Computed values

Formula & Space group & Functional & Remark & net magnetic moment μ [μ_B/atom] \\
\hline
Fe3Co4Rh & P4/mbm & r²SCAN & - & 2.20 \\
PmUSn₃ & C2/m, No. 12 & r²SCAN & 4f moments left out; the magnetic order is undecided & 0.68 \\
Nb₅O₇ & Cmmm, No. 65 & r²SCAN & - & 0.00 \\
Li₂Mn₂GeO₅ & Cm, No. 8 & r²SCAN & - & 0.00 \\
PtWSe₄ & Cm, No. 8 & r2SCAN+rVV10 & - & 0.00 \\
Li₇O₃ & R3̄, No. 148 & r²SCAN & - & 0.00 \\
GeSb₂Se₅ & P1̄, No. 2 & HSE06+D3 & - & 0.00 \\
Ca₂AsI & R3̄m, No. 166 & HSE06 & - & 0.00 \\
TcCCl7 & P21/c & r2SCAN+rVV10 & - & 0.00 \\
SrCu₃ & P3̄, No. 147 & r²SCAN & - & 0.00 \\
CrVO₅ & P4/n, No. 85 & r2SCAN+U & - & 0.00 \\
Mn₆WO₁₂ & R3̄, No. 148 & HSE06 & - & 0.00 \\
Ni3IrO6 & R3 & HSE06 & - & 0.30 \\
BaNiC & I4/mmm, No. 139 & r²SCAN & the magnetic order is undecided & 0.03 \\
NiPd₁₁Tl₄H₃ & Pmmm, No. 47 & r²SCAN & - & 0.00 \\
FeGaAlRhO₆ & P3m1, No. 156 & r2SCAN+U & - & 0.00 \\
AsTeF & Cmc2₁, No. 36 & r2SCAN+rVV10 & - & 0.00 \\
Cd₃IrO₆ & R3̄c, No. 167 & r²SCAN & - & 0.00 \\
LiSr₃OsO₆ & C2/c, No. 15 & r²SCAN & - & 0.00 \\
GaAlN2 & Pmc21 & r2SCANh & - & 0.00 \\
Ni₃ScF₁₅ & P6₃, No. 173 & r²SCAN & - & 0.00 \\
Ag₂Zn₃O₄ & P3m1, No. 156 & r²SCAN & the magnetic order is undecided & 0.06 \\
Ge2IrO6 & P21/c & r²SCAN & - & 0.00 \\
MoGa₂Si & Cmcm, No. 63 & r²SCAN & - & 0.00 \\